Calculated properties

Formula & Space group & Functional & Remark & Enthalpy of mixing ΔH$_{mix}$ from the Cmmm end members CoPt$_2$Ni and CoPd$_2$Ni [meV/atom] \\
\hline
monoclinic CoPdPtNi & Pm & rVV10 & doubtful: it includes the strain energy of another functional's geometry & -7.843 \\